Calculated properties

Crystal, Symmetry, System, Method, Remark, Result
"bare Ge(100), with buckled dimers (p(2×2))", -, "N atom (in C6H18N3Sn; bonded to 2 C and Sn) of the adsorbed product of the step Sn(NMe2)4 → Sn(NMe2)3* + NMe2*, coverage 0.78 per nm²", r²SCAN on r²SCAN+rVV10 geometries, the product may have lower forms, "net Bader charge of the nitrogen atom in the ground state -1.27 e; final-state partial charge on N from Bader analysis, including the charge of the core hole -1.19 e; increase in the adsorbate's Bader electron population with the core hole (an overestimate of the charge transfer) 0.40"
gaseous GeH3(NEtMe), -, name: (ethylmethylamino)germane, G0W0@ωB97X-D3(BJ)//ωB97X-D3(BJ), -, "ionisation energy of occupied level 1, counted from the highest, degenerate levels grouped 8.6 eV; ionisation energy of occupied level 2, counted from the highest, degenerate levels grouped 11.6 eV; ionisation energy of occupied level 3, counted from the highest, degenerate levels grouped 12.2 eV; ionisation energy of occupied level 4, counted from the highest, degenerate levels grouped 12.6 eV; ionisation energy of occupied level 5, counted from the highest, degenerate levels grouped 13.1 eV; ionisation energy of occupied level 6, counted from the highest, degenerate levels grouped 14.0 eV"
"Ge_2O≡Ge• dangling bond with added SH, near the HfO2/Ge(001) interface", -, 0.3 Å into the germanium from its lower (001) interface with HfO2 (interface 2), HISS, "one site in one model; the site was built around H, so may be tight; a lower structure may be missing; the passivant also bonds to other atoms; not checked against measurements", "E_b(SH) relative to the isolated SH radical, E_b > 0 if bound, E_F = E_V of Ge 2.03 eV"
the third transition state in the aqueous cleavage of the Ge-O bond of Ge(OH)-OGeOH (a cluster model of GeO) by HCl, -, "3 further explicit waters, etchant at 1 mol/L, its parts already together, associative path; at this point: H transfer", ωB97M-V/SMD//B3LYP-D4, -, Wiberg bond order (WBO) of the germanium–oxygen bond to the leaving group 0.65; q_IAO(central Ge) 0.90 e; partial charge on the leaving oxygen from intrinsic atomic orbital analysis -0.83 e
α-cristobalite SiO2(101) with 4.9 single silanols per nm², -, "band of the bend of OH bonded to Si (mixed with the rock of CH3 bonded to N; antisymmetric N-C stretch of CH3 bonded to N; the higher in wavenumber of 2 such; one mode per cell) at the reacting site before the step O-Hf(C5H5)(NMe2)2* → O-HfH(C5H5)(NMe2)* + MeN=CH2 (earlier: HfCp(NMe2)3 binds at O-H and loses NMe2 as HNMe2), 1.6 nm² cell", rev-vdW-DF2, not checked against measurements, IR intensity per cell with the field normal to the surface 69 km/mol
adsorbate-free Co (0001) facet, -, "N atom (in CH3N; bonded to C, and to 3 Co of the surface) of the adsorbed product of the step NMe2* → NMe* + CH3* (earlier: NMe2 is adsorbed alone), adsorbate coverage of 1.19 per nm²", r²SCAN+rVV10, the product may have lower forms, internuclear distance of the nitrogen-carbon bond 1.45 angstrom; shortest N–Co bond length to the surface 1.87 angstrom; longest adsorbate–surface N–Co bond 1.89 angstrom; vertical distance above the highest heavy atom of the adsorbate-free surface 1.3 angstrom
AlP, F-43m, "in tension along [110], other stresses relaxed", RPBE, not checked against measurements, engineering strain at the peak of the tensile stress–strain curve 25 %
B on Si's site near the interface of pseudomorphic Si0.75Ge0.25 on Si(001), -, "interface 1, 2.1 Å into Si0.75Ge0.25, 4×Si coordination", HSE06 hybrid DFT, one site in one model; shallow levels aren't counted, defect charge q stable over the whole Si0.75Ge0.25 bandgap -1 e
zircon-type ZrSiO4, -, "Mn_Si, chemical potentials referenced to the elemental phases", rev-vdW-DF2 with HSE06 band edges, not checked against measurements, midgap formation energy 4.50 eV; most stable charge state with the Fermi level at midgap 0.00 e
InAs(110) (clean surface), -, "surface As atom (bonded to 3 In, and to Ti of the adsorbate; 0.4 Å below the adsorbate-free surface's top heavy atom) beside the adsorbed product of the step TiCl4 → TiCl3* + Cl*, adsorbate coverage of 0.64 per nm²", r²SCAN ΔSCF on r²SCAN+rVV10 geometries, "its lab check passed, but had no case like this; the product may have lower forms", "binding energy offset of the arsenic 3d5/2 photoemission peak from the substrate's own peak 0.30 eV; initial-state contribution to the As 3d5/2 core-level shift relative to the substrate peak 0.12 eV; As 3d5/2 XPS shift due to final-state effects, measured from the substrate's own peak 0.18 eV"
Zn_4 cluster on a 1T-HfS2 monolayer, -, "most stable structure located, not reacted with the substrate", r²SCAN+rVV10, this method missed its lab check, "average adatom–adatom binding energy per atom of the cluster, isolated-adatom reference (positive = attractive) 0.59 eV; energy required to detach a single atom from the cluster onto the bare surface as an isolated adatom 0.73 eV; E/atom above the bulk metal 0.91 eV; mean adsorption energy per atom relative to free atoms (positive = exothermic) 0.77 eV; dissociation energy into adsorbed 2-atom and 2-atom clusters 1.51 eV"
"amorphous mixed oxide of indium, gallium and zinc in the atomic proportions 5:1:3", -, "Zn atom (neighbours O at 1.92, 1.95 and 1.98 Å; H at 1.77 Å; nearest metal In at 2.98 Å; 1.76 Å from the defect) at an O vacancy holding one H (charge -1; as H on metal; the missing O was bonded to 4 In; nearest metals In at 1.7 Å, In at 1.8 Å, In at 2.2 Å, In at 2.4 Å and Zn at 3.2 Å)", r²SCAN ΔSCF, "not checked against measurements; a learned potential made the glass; it may ionize in a larger cell; metals trap two of the electrons, and in HSE06 such forms are almost never as stable as charge +1; without the cell's charged background, about 0.2 eV higher per unit of positive charge", ΔE_B(Zn 2p) with respect to the pristine-film Zn average -0.18 eV
ordered Mg0.75Cd0.25Te, "P-43m, cubic", "Co_Mg, atomically ordered alloy, each species in equilibrium with its pure elemental phase", rev-vdW-DF2 with HSE06 band edges, not checked against measurements, midgap formation energy 2.70 eV; most stable charge state with the Fermi level at midgap 0.00 e
quartz-type GeO2, -, "Va_Ge-Va_O, charge +1, spin 1/2, about C1 symmetry, nucleus: Ge with 4 O at 1.74 to 1.75 Å, 4.42 Å from the atom with the most spin", DD-PBE0 on HSE06 geometries, -, germanium-73 quadrupole coupling constant (QCC) 7.12 MHz; site spin magnetisation (Voronoi-cell integration) 0.000 electrons
Ruddlesden-Popper Sr4Ti3O10 with Sr-site Pb substitution (x = 2/2 per formula unit), -, "lowest-energy ordering found, zero-stress cell, space group P-1, in-plane axes of the ideal RP cell labeled a ≤ b, single domain at 0 K under fixed strain", DFT-LDA, the same calculation in r2SCAN+rVV10 missed its lab check; functionals disagree on whether it's polar, smallest eigenvalue of the static dielectric tensor 73.1; intermediate principal value of the static permittivity tensor 138; maximum static dielectric eigenvalue ε_max 193
surface reaction H2O2_ads → OOH_ads + H_ads on Ir(111) with 2.9 × 10¹⁴ cm⁻² of preadsorbed CH2CHCH2, -, 1.03 nm² surface supercell, RPBE//rev-vdW-DF2, not checked against measurements; an adsorbed state may be short-lived, reaction energy at infinite separation of the adsorbed species 0.20 eV